Simulation summary

compound; system; theory; remark; net spin on the atom (in its Voronoi cell) [electrons]
silicon-I; Os interstitial, charge +1, spin 1/2, about D2d symmetry, nucleus: Si with 4 Si at 2.35 to 2.36 Å, 4.53 Å from the atom with the most spin, mean of 4 alike; r2SCAN on HSE06 geometries; sensitive to the k-mesh; 0.018